Calculated properties

GGA-PBEsol predicts that Ga₂AgInS₄ (space group I4/m) has an energy of mixing from InGaS2 and AgGaS2 in the I4/mcm structure of 11.17 meV/atom.